DFT results

- Mo5Ge3 (I4/mcm, #140), at 300 K: DFT-r2SCAN size of cubic forces relative to harmonic forces in per cent for classical thermal motion 13, percentage contribution of four-phonon processes to the scattering of heat-carrying phonons 5, percentage of κ_lat carried by phonon coherences 5
- wurtzite beryllium telluride, mobile holes (h⁺): HSE06 with spin–orbit coupling maximum PF/τ at room temperature 4.0 ×10¹⁰ W/(m K² s), maximum PF/τ at 600 K 13 ×10¹⁰ W/(m K² s), maximum PF/τ at 900 K 24 ×10¹⁰ W/(m K² s)
- ZnPdSc (Cmcm, #63): DFT-r2SCAN electrical resistivity along the a axis at room temperature 12 μΩ cm, electrical resistivity along the b axis at room temperature 23 μΩ cm, ρ (I ∥ c) at room temperature 22 μΩ cm
- SnZn2SiN4 (Pmn2_1, #31): DFT-r2SCAN centre of the most intense infrared absorption band 766 1/cm, intensity of the strongest IR band 1318 km/mol, total infrared intensity 7536 km/mol, ω_LO,max 893 1/cm
- RhThSb (F-43m, #216): r2SCAN+rVV10 and r2SCAN (remark: signs depend on the cell's orientation) piezoelectric coefficient d14 6.9 pC/N
- AgMo3O14P2 (P2_1/m, #11): r2SCAN+U Ag RMS displacement per axis at 298 K 0.146 Å, Mo RMS displacement per axis at 298 K 0.081 Å, P RMS displacement per axis at 298 K 0.077 Å, O RMS displacement per axis at 298 K 0.115 Å
- cinnabar-type mercuric oxide: DFT-HSE06 high-frequency dielectric constant 5.13, index of refraction (n) 2.27, n_max − n_min 0.234, below-bandgap Fresnel reflectance 0.150, clamped-ion polarisability 4.44 Å³ per formula unit; vs experiment: HgO (montroydite, Pnma): size of the birefringence 0.28 (at 671 nm, greatest minus least index, Li light); HgO (montroydite, orthorhombic, Pnma): refractive index 2.5 (at 589 nm, single value)
- SnNa3Si3O9F (C2/m, #12), mobile holes (h⁺): HSE06 with spin–orbit coupling (remark: The holes are so heavy that they may hop rather than move in bands, which the calculation assumes) thermopower at room temperature for a doping level of 1e+18 cm⁻³ 697 μV K⁻¹, thermopower at room temperature for a doping level of 1e+19 cm⁻³ 498 μV K⁻¹, thermopower at room temperature for a doping level of 1e+20 cm⁻³ 301 μV K⁻¹, thermopower at room temperature for a doping level of 1e+21 cm⁻³ 104 μV K⁻¹
- Al2CuAgTe4 (I-42m, #121), mobile holes (h⁺): r2SCAN with spin–orbit coupling (remark: The undoped crystal's own electrons and holes change the coefficient by 10 μV/K or more up to 10¹⁸ per cm³ at 900 K, and the second set's often at heavier doping and lower temperature too. Those values hang on the gap, and on giving electrons and holes the same relaxation time. r2SCAN usually makes a gap too narrow. HSE06 gives these bands a gap of 1.30 eV) thermopower at room temperature for a doping level of 1e+18 cm⁻³ 383 μV K⁻¹, thermopower at room temperature for a doping level of 1e+19 cm⁻³ 212 μV K⁻¹, thermopower at room temperature for a doping level of 1e+20 cm⁻³ 112 μV K⁻¹, thermopower at room temperature for a doping level of 1e+21 cm⁻³ 43 μV K⁻¹
- Pt5Mg2B (I4mm, #107): DFT-r2SCAN intraband plasma frequency Ω_p 4.3 eV, root mean square electron velocity on the Fermi surface 0.55 ×10⁶ m/s, ω_log 12 meV, Allen–Dynes root-mean-square phonon frequency ω_2 22 meV, product λ⟨ω²⟩ of electron-phonon coupling strength and mean-square phonon energy 100 meV², λ-weighted median phonon energy 10 meV
- La2PN (P2/c): DFT-r2SCAN La RMS displacement per axis at 298 K 0.088 Å, P RMS displacement per axis at 298 K 0.090 Å, N RMS displacement per axis at 298 K 0.105 Å
- cubic lanthanum trihydride, negative charge carriers (e⁻): r2SCAN with spin–orbit coupling (remark: The undoped crystal's own electrons and holes change the coefficient by 10 μV/K or more up to 10¹⁹ per cm³ at 300 K, up to 10²⁰ at 600 K and up to 10²⁰ at 900 K, and the second set's often at heavier doping and lower temperature too. Those values, of which some even have their sign reversed, hang on the gap, and on giving electrons and holes the same relaxation time. r2SCAN usually makes a gap too narrow. HSE06 gives these bands a gap of 0.21 eV) thermopower at 600 K for a doping level of 1e+18 cm⁻³ 12 μV K⁻¹, thermopower at 600 K for a doping level of 1e+19 cm⁻³ -54 μV K⁻¹, thermopower at 600 K for a doping level of 1e+20 cm⁻³ -272 μV K⁻¹, thermopower at 600 K for a doping level of 1e+21 cm⁻³ -167 μV K⁻¹